DFT results

[PBEsol] wurtzite CdS in P6_3mc, #186, (10-10) surface, film thickness 3.6 Å: specific surface energy = 0.32 J/m²
[PBE] TiGeSi in Fdd2, #43, (100) surface, film thickness 6.1 Å (remark: doubtful: it includes the strain energy of another functional's geometry): specific surface energy = 1.77 J/m²
[WC] TiSi in Cmmm, #65, (010) surface, film thickness 8.2 Å (remark: doubtful: it includes the strain energy of another functional's geometry): specific surface energy = 1.38 J/m²
[r2SCAN] PdNiGeSi in Pmm2, #25, (110) surface, film thickness 4.6 Å (remark: doubtful: it includes the strain energy of another functional's geometry): specific surface energy = 0.79 J/m²
[revPBE] NiWO4 in P2/c, #13, (001) surface, film thickness 7.4 Å (remark: doubtful: it includes the strain energy of another functional's geometry): specific surface energy = 0.88 J/m²
[MACE-MPA-0 (machine-learned potential)] Cd4HgTe5 in R3m, #160, (11-20) surface, film thickness 6.9 Å: specific surface energy = 0.16 J/m²
[optB88-vdW] Al2GaP2As in P3m1, (11-20) surface, 7.8 Å film (remark: doubtful: it includes the strain energy of another functional's geometry): specific surface energy = 0.95 J/m²
[LAK] Pb5S2Se2Te in R-3m, (11-20) surface, 8.6 Å film (remark: doubtful: it includes the strain energy of another functional's geometry): specific surface energy = 0.21 J/m²
[PBE] NiIr in P4/mmm, (110) surface, 11.3 Å film: specific surface energy = 2.56 J/m²
[MACE-MPA-0 (machine-learned potential)] Tl2CdGeTe4 in I-42m, #121, (100) surface, film thickness 8.3 Å: specific surface energy = 0.07 J/m²
[PBEsol] MnP-type PdSi in Pnma, (010) surface, 10.4 Å film: specific surface energy = 1.60 J/m²
[MACE-MPA-0 (machine-learned potential)] PtPdGe2 in Pmn2_1, #31, (100) surface, film thickness 7.4 Å: specific surface energy = 1.07 J/m²
[r2SCAN+rVV10] NiFe in P-6m2, (11-20) surface, 7.4 Å film (remark: doubtful: it includes the strain energy of another functional's geometry): specific surface energy = 2.52 J/m²
[r2SCAN] HfPtSi2 in Pmc2_1, #26, (010) surface, film thickness 13.6 Å (remark: doubtful: it includes the strain energy of another functional's geometry): specific surface energy = 2.64 J/m²
[PBE] CoNiGeSi in Pmc2_1, #26, (010) surface, film thickness 11.5 Å (remark: doubtful: it includes the strain energy of another functional's geometry): specific surface energy = 2.17 J/m²
[PBE] ZB InP, (110) surface, film thickness 12.5 Å (remark: doubtful: it includes the strain energy of another functional's geometry): specific surface energy = 0.58 J/m² [measured: surface energy 0.86 J/m² (single crystal, (110) face, indentation bend fracture)]
[PBEsol] delta′-Ti2N, (110) surface, film thickness 4.4 Å: specific surface energy = 2.99 J/m²
[LDA] rhombohedral GeSe in R3m, #160, (11-20) surface, film thickness 9.8 Å (remark: doubtful: it includes the strain energy of another functional's geometry): specific surface energy = 0.53 J/m²
[PBEsol] BaCd2Sb2 in P-3m1, #164, (10-11) surface, film thickness 3.7 Å (remark: doubtful: it includes the strain energy of another functional's geometry): specific surface energy = 0.46 J/m²
[revPBE] MnP-type NiGe, (100) surface, film thickness 5.4 Å (remark: doubtful: it includes the strain energy of another functional's geometry): specific surface energy = 1.39 J/m²
[r2SCAN] MgCdS2 in P3m1, #156, (11-20) surface, film thickness 8.1 Å: specific surface energy = 0.52 J/m²
[PET-MAD-S 1.6 (machine-learned potential)] rock-salt ScBi, (110) surface, film thickness 14.7 Å: specific surface energy = 0.99 J/m²
[PBE] Ba2LaNbO6 in C2/m, #12, (010) surface, film thickness 12.3 Å: specific surface energy = 0.92 J/m²
[r2SCAN+rVV10] AlBN2 in P3m1, #156, (11-20) surface, film thickness 8.6 Å (remark: doubtful: it includes the strain energy of another functional's geometry): specific surface energy = 1.34 J/m²